Simulation summary

1. InSnO₃ (P3̄1m, trigonal): HSE06 CBM effective mass 0.23 m_e
2. KNaCdSnS₄ (I4̄, tetragonal): HSE06 CBM effective mass 0.30 m_e
3. Mg₂Pb₂SSe₃ (P3m1, trigonal): PBEsol CBM effective mass 0.65 m_e
4. ZnAl₄As₄Se (R3m, rhombohedral): SG4 CBM effective mass 0.33 m_e